DFT results

Q: What does RPBE give for volume diffusion of scandium in rhodium (remark: the same calculation in r2SCAN missed its lab check)?
A: The energy of substitutional Sc relative to the lowest-energy Sc configuration there is 0.00 eV and the substitutional scandium–rhodium vacancy pair energy relative to the most stable scandium state there is 1.59 eV.